vacant N site close to the coherent, pseudomorphic Al0.5Ga0.5N/GaN(0001) interface, 6.1 Å into the Al0.5Ga0.5N from interface 1, the Ga face, (0001), of GaN against Al0.5Ga0.5N, at a site bonded to 2 Al + 2 Ga by DFT-HSE06 (remark: one site in one model; a metastable level; this method missed its lab check) → transition level above valence band of Al0.5Ga0.5N (+2/+1) 0.74 eV, transition level below conduction band of Al0.5Ga0.5N (+2/+1) 3.41 eV
Ge4SeS3 [No. 2], iridium replacing germanium, an ordered alloy, on the 2i site with 2 S + 1 Se neighbours at a mean 2.48 Å by DD-RSH-CAM (remark: spin-orbit coupling matters here, and is left out; less sure for a partly filled d or f shell; a charge may not be stable) → transition level above valence band (-2/-3) 1.26 eV, transition level below conduction band (-2/-3) 0.31 eV